{"compound": "electron-induced loss of a singly charged hydrogen cation from gas-phase GeH3(NH2) leaving neutral GeH2(NH2) and 2 free electrons", "method": "PBE0-D3(BJ)//ωB97X-D3(BJ)", "remark": "not checked against measurements", "E_th (thermochemical, 0 K) [eV]": 16.92}
{"compound": "NCO⁺ + BCl2 + 2e⁻ fragmentation channel of gas-phase BCl2(NCO) under electron impact", "method": "ωB97M-V//ωB97X-D3(BJ)", "remark": "not checked against measurements", "E_th (thermochemical, 0 K) [eV]": 17.42}
{"compound": "Pt3 cluster adsorbed on clean TiN(100)", "system": "no chemical reaction with the support", "method": "DFT (PBEsol)", "remark": "the same calculation in r2SCAN+rVV10 missed its lab check", "energy of the heaped or upright form less the flat-lying form [eV]": -0.48}
{"compound": "F2 adsorbed on fluorinated monoclinic ZrO2(-111), with 18.0 F per nm²", "system": "coverage 0.75 per nm², reacted: split into 2 × F (on Zr), 1 F-F bond opened", "method": "HSE06-D3//r²SCAN+rVV10", "remark": "not checked against measurements; the surface is metastable, as it has a lower form; other products may be lower", "reactive adsorption energy from the gas (negative if exothermic) [eV]": -2.27}
{"compound": "an O vacancy holding one H in amorphous Ga2O3", "system": "charge 0, with H bonded to Ga at 1.66 Å, Ga at 2.15 Å, and 2.47 Å from the nearest O", "method": "r2SCAN meta-GGA", "remark": "a learned potential made the glass", "H Bader charge [e]": -0.48}
{"compound": "a free-standing (211) film of 2 cation layers cut from antipolar orthorhombic (Pbca) Hf0.5Zr0.5O2", "system": "indexed on a 10.0 × 5.2 × 5.1 Å cell, Hf and Zr in alternate planes, bare", "method": "r²SCAN+rVV10", "remark": "not checked against measurements; it may have no barrier to the lower form; only metastable", "surface stress σ_s parallel to the 7.29 Å side of the cell (+ tensile, − compressive) [N/m]": 3.89, "surface stress component perpendicular to the 7.29 Å axis (positive in tension) [N/m]": 3.73, "absolute shear surface stress along the 7.29 Å lattice vector [N/m]": 0.22}
{"compound": "adsorbed MoO2I2 on silicon-terminated MoSi2(10-11) (hexagonal polymorph)", "method": "detailed balance with unit sticking on r²SCAN+rVV10//rev-vdW-DF2", "remark": "the same calculation in rev-vdW-DF2 missed its lab check on binding energies", "common logarithm of the desorption rate coefficient k_des in s⁻¹ at 200 °C": -23.8, "common logarithm of the desorption rate coefficient k_des in s⁻¹ at 300 °C": -16.5, "common logarithm of the desorption rate coefficient k_des in s⁻¹ at 400 °C": -11.3}
{"compound": "a-InGaZnO4 at a low density of 5.53 g/cm³", "system": "O atom (of a hydroxyl; neighbours Ga at 1.92 Å (which has 4 O), Zn at 1.96 Å (4 O), Zn at 2.39 Å (5 O); H at 0.974 Å; 0.97 Å from the defect) at interstitial H (charge +1; as a hydroxyl; nearest metals Zn at 2.3 Å, Ga at 2.4 Å, Zn at 2.8 Å, Zn at 2.9 Å and Zn at 3.1 Å)", "method": "HSE06 ΔSCF on r²SCAN geometries", "remark": "a learned potential made the glass; without the cell's charged background, about 0.2 eV higher per unit of positive charge", "O 1s BE shift vs. mean O BE of the defect-free film [eV]": 2.10}
{"compound": "glassy Al2O3", "system": "reaction Al-O + NH3 → Al-NH2 + H-O of one molecule with one Al-O bond, one representative bond, d(Al–O) = 1.77 Å, forming ∠Al–O–Al = 115° and 118°, attacked Al bound to 4 O, leaving O to 3 Al", "method": "r²SCAN on r²SCAN+rVV10 geometries", "remark": "not checked against measurements; a learned potential made the glass; other bonds change too; the search is unsure in glasses with a metal", "energy of the molecular precursor state relative to the gas-phase molecule plus the empty glass [eV]": 1.35}
{"compound": "non-plasma ALD of iridium on (111)-oriented iridium with O3 dosed after each (MeCp)Ir(CHD) pulse", "system": "doses: 10 Pa for 2 s then 100 Pa for 10 s, with 5 s purges, chd: 1,3-cyclohexadiene", "method": "a mean-field microkinetic model on optB88-vdW//rev-vdW-DF2 (worse than guessing on published processes)", "remark": "this model missed its lab check; the model has no sink for the precursor's carbon, so any that stays limits growth; no sign that the precursor is stable; saturation is unsure, as dense layers rebuild the surface; near this end, the outcome rests on a by-product's vapour pressure, which is very unsure", "upper edge of the ALD window within the scanned range of 50 to 400 °C [°C]": 400}
{"compound": "amorphous HfO2 with 6.7 OH per nm²", "system": "reaction O-H* + Ru(tmm)(CO)3 → O-Ru(CO)3(tmm·H)* (Ru(tmm)(CO)3 = tricarbonyl(trimethylenemethane)ruthenium) at a full inhibitor layer of butanethiol (bound by BuSH + OH* → C4H9S* + H2O; 3.3 per nm²), 1.19 nm² cell", "method": "optB88-vdW//r²SCAN+rVV10", "remark": "not checked against measurements; one patch of a glass that a learned potential made", "reaction energy from the separated reactants to the adsorbed products [eV]": 0.64}
{"compound": "Pbcn-phase Hf0.5Zr0.5O2 with Ce substituting 3.12% of the cations", "system": "fully relaxed, single Zr16Hf15CeO64 SQS", "method": "r²SCAN+rVV10", "remark": "not checked against measurements", "energy difference from the polar Pca2_1 phase, E − E(Pca2_1) [meV per formula unit]": 87.5}
{"compound": "3C-SiC", "space_group": "F-43m", "system": "Y on C's site, charge +3, Y relaxed off the site", "method": "r2SCAN meta-GGA", "on-site IFC of Y (softest axis) [eV/Å²]": 7.8, "intermediate principal on-site spring constant k_mid of yttrium [eV/Å²]": 18.7, "on-site force constant of Y along the stiffest direction [eV/Å²]": 30.1}
{"compound": "polar orthorhombic ZrO2 (space group 29) with cation-site Ba at 6.25% and compensating O vacancies on 3.12% of the O sublattice", "system": "film orientation (001), biaxial strain +2%, alloy model: one Zr30Ba2O62 SQS, domain state: single, tensor axes: 1 = long axis, 3 = P direction from the fluorite reference", "method": "r²SCAN+rVV10", "remark": "not checked against measurements", "stiffness tensor element c11 [GPa]": 223, "stiffness tensor element c22 [GPa]": 283, "stiffness tensor element c33 [GPa]": 296, "stiffness tensor element c23 [GPa]": 82, "stiffness tensor element c13 [GPa]": 61, "stiffness tensor element c12 [GPa]": 54}
{"compound": "Ru segregant at the Ti-terminated Cu(111)/TiN(111) coincidence interface", "system": "solute coverage 1 atom per 0.66 nm², 4:3 coincidence cell, 30° rotation, TiN strained -2.4% and -2.4%", "method": "r2SCAN meta-GGA", "remark": "this method missed its lab check; an idealized interface, with no sites tried inside the TiN; the conductor would break within itself first", "Rice-Wang change in work of separation per solute atom, solute on the TiN fracture surface (negative if embrittling) [eV]": 0.25, "ΔW_sep/A, solute on the TiN fracture surface [J m-2]": 0.06}
{"compound": "[Zr(NO3)(OH)3(H2O)2]⁰(aq)", "system": "distorted octahedral, singlet, ligand bound by 1 O; ligand, in any protonation state: nitrate", "method": "B3LYP-D4/C-PCM with no outer waters", "highest ν_harm [cm^-1]": 3850}
{"compound": "PH3 on AlN(0001) terminated by a 3:1 mix of NH2 and NH3 on the top Al atoms", "system": "intact molecule, surface coverage 1.00 nm^-2", "method": "HSE06-D3//r²SCAN+rVV10", "remark": "not checked against measurements; the slab has an unscreened polarization field", "adsorption energy (negative if bound) [eV]": -0.26}
{"compound": "a-In-Ga-O (cation ratio In:Ga = 3:1)", "system": "O atom (neighbours Ga at 1.94 Å (which has 6 O), In at 2.06 Å (6 O), In at 2.12 Å (6 O)), no defects, quench #4, broadening = 1 eV, energy calibrated to expt. ZnO peak", "method": "r²SCAN with half a core hole", "remark": "such values missed their lab check; a learned potential made the glass", "O K-edge NEXAFS peak position (5th of 5) [eV]": 543.3}
{"compound": "loss of H⁻ from YH2(NH2) on gas-phase electron attachment to leave neutral YH(NH2)", "method": "ωB97M-V//ωB97X-D3(BJ)", "remark": "not checked against measurements", "E_th (thermochemical, 0 K) [eV]": 2.39}
{"compound": "heavily tin-doped 4H-SiC (P6_3mc) with 0.781% carbon-site substitution (3.8×10²⁰ cm⁻³)", "system": "periodic neutral impurity centers of 3m symmetry, hexagonal site with a first shell of 4 Si, pristine r2SCAN lattice vectors, non-SOC calculation", "method": "r2SCAN meta-GGA", "remark": "not checked against measurements; another form is close in energy, and other methods may prefer it", "VBM shift upon doping, with host-core alignment [eV]": -0.068, "fraction of spectral weight preserved at the valence band edge [%]": 90, "proportion of the VBM wavefunction residing on Sn [%]": 0.6, "energy shift of the bottom of the conduction band on doping, with the cores of the host atoms lined up [eV]": -0.022, "CBM spectral weight [%]": 95, "CBM weight on Sn [%]": 1.6}
{"compound": "HF2⁻-induced aluminum–nitrogen bond scission in [Al(OH)3–NH2]⁻(aq) (a molecular model of AlN under basic conditions)", "system": "with 3 extra explicit water molecules and 1 M etchant, route where the new group first attaches to the metal", "method": "r²SCAN-D4/SMD//B3LYP-D4", "remark": "this method missed its lab check; the change with temperature is unreliable; continuum solvation is poor at so high a charge; the metal has fewer neighbors than in many solids, so may react far more easily than its film; the metal may hold too few waters; ωB97M-V's barriers on metals are below measured ones", "common logarithm of the transition-state theory (TST) rate per bond per second in 1 molar etchant at 80 °C": 10.8}
{"compound": "InGaZnO4 (R3m) with Nb on 6.25% of the Zn sites (7.7×10²⁰ cm⁻³)", "system": "crystal with Ga and Zn in separate layers, periodic array of neutral dopants, at the undoped r2SCAN lattice, no spin-orbit coupling", "method": "TASK on r²SCAN geometries", "remark": "not checked against measurements; dopant states pin the Fermi level, so the carrier count is an estimate", "folding-corrected conduction band slope dE/dk relative to the undoped band's, at the energy one electron per dopant would fill up to": 0.94, "Bloch spectral weight of the unfolded CB where E_F would lie if each dopant donated one electron [%]": 87, "site-projected CB weight on Nb (at the filling level for 1 electron/dopant) [%]": 5.9, "wavefunction weight of the undoped conduction band on the replaced atom, at the nominal Fermi level for one electron per impurity atom [%]": 0.5}
{"compound": "gas-phase dissociative ionization e⁻ + NHSiMe3 → (CH3)2SiNH + CH3⁺ + 2 e⁻", "system": "parent molecule: trimethylsilylaminyl radical", "method": "r²SCAN-D4//ωB97X-D3(BJ)", "remark": "not checked against measurements", "E_th (thermochemical, 0 K) [eV]": 11.91}
{"compound": "amorphous organosilicate dielectric (SiCOH) containing one -CH3 group per silicon atom (simulated as Si22C22O33H66)", "system": "reaction Si-CH3 + HCl → Si-Cl + CH4 of one molecule with one Si-CH3 bond, one bond chosen as representative, 1.84 Å long, coordination 3 O + 1 C at the attacked Si and 3 H + 1 Si at the leaving C, angles to the bond at that C 110°, 111°, 112°", "method": "rev-vdW-DF2 on r²SCAN+rVV10 geometries", "remark": "not checked against measurements; the glass is a bond-switching model", "energy of the molecular precursor state relative to the gas-phase molecule plus the empty glass [eV]": -0.41}
{"compound": "W(110) (clean surface)", "system": "tetrakis(dimethylamido)hafnium adsorbed on a full inhibitor layer of benzotriazole (bound by benzotriazole → C6H5N3*; 2.0 per nm²), simulation cell cross-section 1.48 nm²", "method": "r²SCAN+rVV10", "shortest nitrogen–hydrogen distance, from the molecule to an inhibitor [Å]": 2.35, "elevation of the precursor's Hf above the highest non-hydrogen atom of the undisturbed layer [Å]": 1.6, "Q_Bader(adsorbate) [e]": 0.02}
{"compound": "an In vacancy with added 3 H near the interface of amorphous Al2O3 on amorphous In3GaZn2O8", "system": "2.3 Å into the amorphous In3GaZn2O8 from interface 1", "method": "r2SCAN meta-GGA", "remark": "one site in one model; the glass itself may hold the carrier; the same calculation in HSE06 missed its lab check", "+3/+2 trap level above the valence band edge of amorphous In3GaZn2O8 [eV]": 0.00, "+2/0 trap level above the valence band edge of amorphous In3GaZn2O8 [eV]": 0.22}
{"compound": "amorphous In-Ga-Zn oxide (In:Ga:Zn = 1:1:4)", "system": "O atom (neighbours Ga at 1.85 Å (which has 4 O), Ga at 1.88 Å (3 O), Zn at 2.01 Å (5 O); 2.78 Å from the defect) at an O vacancy (charge 0; the missing O was bonded to 1 In, 1 Ga and 1 Zn; nearest metals Ga at 1.4 Å, In at 1.8 Å, Zn at 2.5 Å, In at 3.5 Å and In at 3.5 Å)", "method": "r²SCAN ΔSCF", "remark": "not checked against measurements; a learned potential made the glass", "O 1s BE shift vs. mean O BE of the defect-free film [eV]": -0.27}
{"compound": "Ti/1H-WSe2 monolayer with one upper-face Se monovacancy (one Ti atom, no substrate)", "method": "rev-vdW-DF2 on r²SCAN+rVV10 geometries", "remark": "not checked against measurements; from below, a trap on the path costs more to leave", "activation energy for passing through the sheet from above, starting from the landing site [eV]": 3.60, "energy barrier for penetration through the sheet from below, measured from the landing site [eV]": 0.46}
{"compound": "AlCl3 on α-SiO2(0001) (quartz) with 9.7 F/nm²", "system": "intact molecule, surface coverage 0.70 nm^-2", "method": "RPBE-D3//r²SCAN+rVV10", "remark": "not checked against measurements", "E_ads (vs. ½ Al2Cl6) [eV]": 0.13}
{"compound": "the aqueous cleavage of the B-N bond of B(OH)2-NHBH2 (a cluster model of boron nitride) by F⁻", "system": "3 further explicit waters, etchant at 1 mol/L, associative path", "method": "PBE0-D3(BJ)/SMD//B3LYP-D4", "remark": "this method missed its lab check", "overall free-energy barrier ΔG‡ (25 °C, largest climb from the reactants or any earlier minimum) [kJ mol⁻¹]": 112.6, "common logarithm of the transition-state theory (TST) rate per bond per second in 1 molar etchant at 25 °C": -6.9}
{"compound": "NbCl5 adsorption on OH- and H-covered Si(100)-2×1, one OH and one H per dimer, all OH on the same side of the row", "system": "intact molecule, surface coverage 0.85 nm^-2", "method": "r²SCAN+rVV10", "surface deformation energy [eV]": 0.31, "molecular deformation energy on adsorption [eV]": 0.43, "E_int between the deformed adsorbate and surface [eV]": -2.13, "adsorption energy contribution from nonlocal vdW correlation [eV]": -0.48, "ΔZPE of adsorption [eV]": 0.02, "largest harmonic wavenumber of the adsorbed species [cm^-1]": 412}
{"compound": "amorphous 1:4:1 indium-gallium-zinc oxide", "system": "Ga atom (bonded to 4 O; 3.84 Å from the defect) at an O vacancy (charge 0; the missing O was bonded to 1 In and 2 Ga; nearest metals Ga at 1.6 Å, Ga at 1.7 Å, In at 2.0 Å, Ga at 3.0 Å and Ga at 3.3 Å)", "method": "r2SCAN meta-GGA", "remark": "such values missed their lab check; a learned potential made the glass; the sign means little, as η is near 1", "NQCC C_Q for Ga-71 [MHz]": 13.3, "η_Q": 0.94}